compound & system & functional & remark & result \\
\hline
O interstitial near the amorphous Al2O3/amorphous InGa3Zn2O8 interface & 1.2 Å into the amorphous Al2O3 from interface 2, bonded to 1 Ga + 1 O + 1 Zn at charge +2, bonded to 2 Al + 1 Zn at charge -2 & hybrid DFT (HSE06) & one site in one model & net spin moment (charge state -1) 1 μB; length of the O atom's shortest bond, to Al (charge state -1) 1.82 Å; intrinsic atomic orbital (IAO) charge of the O atom (charge state -1) -0.83 e; largest Hirshfeld spin of one atom, on O (charge state -1) 0.58 μB \\
C vacancy near the interface of SiO2 on 4H-SiC(11-20) & 6.8 Å into the 4H-SiC from interface 2, at a site bonded to 4 Si & hybrid DFT (HSE06) & one site in one model & net spin moment (charge state -1) 1 μB; shortest distance across the vacancy, Si-Si (charge state -1) 2.53 Å; largest Hirshfeld spin of one atom, on Si (charge state -1) 0.21 μB \\